Compound	Symmetry	Theory	E$_{mix}$ (ref. InAl$_{7}$N$_{5}$P$_{3}$ and InAl$_{7}$N$_{5}$As$_{3}$, both Pm) [meV per atom]
InAl7N5AsP2	Pm	AM05	-4.635